Simulation summary

* the reactant complex of the gas-phase abstraction Ni(Me-amd)2 + OH → Ni(CH3NC(CH3)NCH2)(Me-amd) + H2O, doublet; Me-amd: N,N'-dimethylacetamidinate: ωB97M-V//ωB97X-D3(BJ) (remark: not checked against measurements) enthalpy at 298 K relative to the separated reactants -151.8 kJ/mol
* reactant-complex minimum on the gas-phase potential energy surface for the protolysis MoI4 + (CH3)2NNH2 → Mo(CH3N(CH3)NH)I3 + HI, spin triplet: ωB97M-V//ωB97X-D3(BJ) (remark: not checked against measurements) enthalpy at 298 K relative to the separated reactants -95.7 kJ/mol
* initial complex formed between PtCl2(CO) and HF in the gas phase before the oxidative-addition step that yields PtHCl2F(CO), spin singlet: ωB97M-V//ωB97X-D3(BJ) (remark: not checked against measurements) enthalpy at 298 K relative to the separated reactants -77.6 kJ/mol
* product complex of the gas-phase ligand exchange Al(CH3)2Cl + Al(N(CH3)2)3 → Al(N(CH3)2)(CH3)Cl + Al(N(CH3)2)2(CH3), spin singlet: PW6B95-D3(BJ)//ωB97X-D3(BJ) (remark: not checked against measurements) enthalpy at 298 K relative to the separated reactants -249.1 kJ/mol
* initial complex formed between IrCl(CO)2 and HI in the gas phase before the oxidative-addition step that yields IrHClI(CO)2, spin singlet: PW6B95-D3(BJ)//ωB97X-D3(BJ) (remark: not checked against measurements) enthalpy at 298 K relative to the separated reactants -69.7 kJ/mol
* the reactant complex of the gas-phase protolysis W(OH)2F4 + H2O → W(OH)3F3 + HF, singlet: r2SCAN-D4//ωB97X-D3(BJ) (remark: not checked against measurements) enthalpy at 298 K relative to the separated reactants -47.5 kJ/mol
* RhClF5···BCl2F product complex formed by gas-phase ligand exchange between RhF6 and BCl3, quartet PES: r2SCAN-D4//ωB97X-D3(BJ) (remark: not checked against measurements) enthalpy at 298 K relative to the separated reactants -168.3 kJ/mol
* the product complex of the gas-phase ligand exchange SiHCl2CH3 + Al(CH3)3 → SiCl2(CH3)2 + AlH(CH3)2, singlet: ωB97M-V//ωB97X-D3(BJ) (remark: not checked against measurements) enthalpy at 298 K relative to the separated reactants -51.7 kJ/mol
* reactant complex of the gas-phase reaction Mo((CH3)3CN)2(N(CH3)2)2 + SiH3OH → Mo((CH3)3CN)2(N(CH3)2)(OSiH3) + HN(CH3)2, singlet; second reactant: a molecular model of a lone silanol, in its smallest model; surface modeled: silica: ωB97M-V//ωB97X-D3(BJ) (remark: not checked against measurements) enthalpy at 298 K relative to the separated reactants -36.5 kJ/mol
* intermediate of the gas-phase ligand exchange Co(EtCp)2 + AlH3 → CoH(EtCp) + AlH2(EtCp), doublet, before the old bond breaks but after the new one forms: r2SCAN-D4//ωB97X-D3(BJ) (remark: not checked against measurements) enthalpy at 298 K relative to the separated reactants -75.9 kJ/mol
* pre-reaction complex of the gas-phase protolysis GaF3 + PH3 → Ga(PH2)F2 + HF, spin singlet: PBE0-D3(BJ)//ωB97X-D3(BJ) (remark: not checked against measurements) enthalpy at 298 K relative to the separated reactants -91.5 kJ/mol
* pre-reaction complex of the gas-phase ligand exchange TaH3Br2 + SiH4 → TaH4Br + SiH3Br, spin singlet: PBE0-D3(BJ)//ωB97X-D3(BJ) (remark: not checked against measurements) enthalpy at 298 K relative to the separated reactants -37.5 kJ/mol